Computed values

A N<sub>i</sub>-Sn<sub>Ga</sub> pair in wurtzite gallium nitride (P6<sub>3</sub>mc, hexagonal) (charge 0, C1 but nearly Cs symmetry) was studied in PBEsol at r2SCAN's lattice, where its N–N bond length at the defect equals 1.557 Å. Within r²SCAN, a N<sub>i</sub>-Zr<sub>Al</sub> pair in wurtzite aluminum nitride (charge 0, Cs symmetry) is found to have a N–N bond length at the defect of 1.481 Å and a net μ<sub>spin</sub> of 0 μ_B.